First-principles data

unsupported 6-cation-layer HfO2 (001) slab cleaved from the monoclinic P21/c phase, 2×1 cell, bare, 1 Nb on Hf sites and 1 N on O sites per 53 Å² cell, dopants in the outermost cation layer; one-shot HSE06 on r2SCAN+rVV10 orbitals and geometries (remark: the same calculation in r2SCAN+rVV10 missed its lab check); segregation energy from the film's middle (negative if favorable): -0.861 eV per Nb